First-principles data

An added Pd atom in Ti2CN in I4_1/amd (an ordered alloy, having taken the site of one N, which it pushed off) was studied in r2SCAN meta-GGA, where its Bader charge on Pd equals -0.75 e, its Pd magnetic moment equals 0 μB, its relaxation volume equals 20.8 Å^3, its nearest Pd–C separation equals 2.07 Å and its nearest Pd–Ti separation equals 2.35 Å. Pd migration by the vacancy mechanism in NbN in P-6m2 (on N's site, paired with a vacancy of N) was studied in r2SCAN meta-GGA, where its QB(Pd, TS) from Bader charge analysis equals -0.78 e, its Pd magnetic moment at the saddle point equals 0 μB, its relaxation volume ΔV_rel at the transition state equals 16.7 Å^3, its nearest palladium-nitrogen distance at the transition state equals 2.12 Å and its nearest palladium-niobium distance at the transition state equals 2.36 Å. Within r2SCAN meta-GGA, vacancy-assisted Pd migration in TiC (titanium(IV) carbide) in Fm-3m (on C's site, paired with a vacancy of C) is found to have a QB(Pd, TS) from Bader charge analysis of -0.78 e, a Pd magnetic moment at the saddle point of 0 μB, a relaxation volume ΔV_rel at the transition state of 19.7 Å^3, a nearest palladium-carbon distance at the transition state of 2.15 Å and a nearest palladium-titanium distance at the transition state of 2.35 Å. A surface Pd atom (bonded to 9 Pd, and to F of the adsorbate; level with the adsorbate-free surface's top heavy atom; one of 6 alike) beside reacted XeF2 (split into Xe (on Pd) and 2 × F (on Pd)) on pristine Pd(111) (coverage 0.95 per nm²) was studied in r²SCAN on r²SCAN+rVV10 geometries (remark: other products may be lower), where its ground-state Bader charge of Pd equals 0.15 e, its net Bader charge of the core-ionized palladium atom, core-hole charge included equals 0.30 e and its range of initial-state Pd 3d5/2 core-level shifts among like atoms (max − min) equals 0.13 eV. Within r2SCAN meta-GGA, vacancy-assisted Pd migration in IrAl in Pm-3m (on Ir's site, paired with a vacancy of Ir) is found to have a QB(Pd, TS) from Bader charge analysis of -1.56 e, a Pd magnetic moment at the saddle point of 0 μB, a relaxation volume ΔV_rel at the transition state of 4.0 Å^3, a nearest palladium-aluminum distance at the transition state of 2.55 Å and a nearest palladium-iridium distance at the transition state of 2.97 Å. Within r2SCAN meta-GGA, vacancy-assisted Pd migration in MoC (molybdenum monocarbide) in P-6m2 (on C's site, paired with a vacancy of C) is found to have a QB(Pd, TS) from Bader charge analysis of -0.40 e, a Pd magnetic moment at the saddle point of 0 μB, a relaxation volume ΔV_rel at the transition state of 15.0 Å^3, a nearest palladium-carbon distance at the transition state of 2.11 Å and a nearest palladium-molybdenum distance at the transition state of 2.26 Å.